Computed values

When AlZnPt₄Si (space group P4/mmm, #123) is calculated with DFT-r2SCAN, the net spin moment is 0.00 Bohr magnetons per atom.

We ran DFT-r2SCAN on ZrMgLi₃N₃ (space group R3m, #160) and found that its net spin moment is 0.00 Bohr magnetons per atom.

When Y3MgRu2 (space group P4/mmm) is calculated with DFT-r2SCAN, the net spin moment is 0.00 Bohr magnetons per atom.

We ran DFT-r2SCAN on Zn₄La₂Ca₃Te₃ (space group P-3m1, #164) and found that its net spin moment is 0.11 Bohr magnetons per atom.

We ran r2SCAN+rVV10 on K2SrBe2F8 (space group R-3m) and found that its net spin moment is 0.00 Bohr magnetons per atom.

When FeMnNi₂O₆ (space group R3, #146) is calculated with r2SCAN+U, the net spin moment is 0.70 Bohr magnetons per atom.

We ran r2SCAN+rVV10 on PtLi₈N₂ (space group P6/mmm, #191) and found that its net spin moment is 0.00 Bohr magnetons per atom.

We ran DFT-r2SCAN on TiLi₃B₄H (space group P-6m2, #187) and found that its net spin moment is 0.00 Bohr magnetons per atom.